DFT results

[HSE06] Cd3Pb4SeTe6 (P-1), Na incorporated on the Cd sublattice (site 2 of 2), 1 in 6 (remark: doubtful: it includes the strain energy of another functional's geometry): substitution energy E_sub = -0.46 eV
[r2SCAN+rVV10] Hf3ZrO8 (hafnium zirconium oxide) (Pm), F incorporated on the O sublattice (site 2 of 8), 1 in 16: substitution energy E_sub = 1.27 eV
[HSE06] BiPSc2 (P63/mmc), As incorporated on the Bi sublattice, 1 in 8: substitution energy E_sub = -1.25 eV
[SevenNet-l3i5 (machine-learned potential)] Ti-Ta-Nb-Ru compound Ti3Ta2NbRu6 (P4mm), Zr incorporated on the Ta sublattice (site 2 of 2), 1 in 4: substitution energy E_sub = -0.51 eV
[r2SCAN] HfZrNb2Si2 (hafnium zirconium niobium silicide) (I4mm), Bi incorporated on the Si sublattice (next to 4 Hf, 4 Nb and 1 Zr), 1 in 10: substitution energy E_sub = 1.96 eV
[TM] Ca-Ir-Pd-Ga compound Ca2IrPd3Ga4 (C222), Sn incorporated on the Ga sublattice (site 1 of 3), 1 in 12 (remark: doubtful: it includes the strain energy of another functional's geometry): substitution energy E_sub = 0.10 eV
[PBEsol] Nb2PtSi2 (C2/m), Au substituting for Pt, 1 in 6: substitution energy E_sub = 1.56 eV
[PBEsol] Mn-Cu-Ga compound MnCuGa (P63/mmc), Au incorporated on the Cu sublattice, 1 in 12: substitution energy E_sub = 0.18 eV
[MACE-MPA-0+D3(BJ) (machine-learned potential)] stannite copper zinc germanium sulfide, Ir incorporated on the Zn sublattice, 1 in 4: substitution energy E_sub = 2.38 eV
[HSE06] GeSi2 (P-3m1), P incorporated on the Ge sublattice (next to 4 Ge), 1 in 16 (remark: doubtful: it includes the strain energy of another functional's geometry): substitution energy E_sub = 0.59 eV
[LDA] In3Ga4P3As4 (Cm), Si substituting for P (site 2 of 3), 1 in 9 (remark: doubtful: it includes the strain energy of another functional's geometry): substitution energy E_sub = 1.57 eV
[LDA] Cd2ORb2Se2 (C2/m), Sb incorporated on the Se sublattice, 1 in 8 (remark: doubtful: it includes the strain energy of another functional's geometry): substitution energy E_sub = 2.26 eV